We ran PBE hop and exchange barriers with kinetic Monte Carlo on Au/Pd(100) grown at 400 K with a flux of 0.1 ML s⁻¹ and found that its fraction of atoms that exchange places with seed atoms is 0.2 %. We ran VASP (PBE) and PyCCE on the NV defect in diamond (charge state −1, cap and back Ge, 0.57% C-13) with strain components (+1, +1, 0) in percent and found that its number of nuclear memories per center is 0.175, its inhomogeneous dephasing time T2* is 4.26 µs and its T2 (Hahn echo) is 1.70 ms. When Ba1 K1 Pt4 (space group No. 216) is calculated with r²SCAN+rVV10, the mass per unit volume is 13.24 g/cm³, the signed distance to the hull of all other phases (positive above) is -25 meV atom⁻¹, the energy of cohesion is 5.23 eV/atom and the DOS at EF is 0.27 per eV per atom. We ran r²SCAN+rVV10 on Ca1 O7 P2 Zn1 (space group No. 4) and found that its heat of formation is -2.59 eV/atom.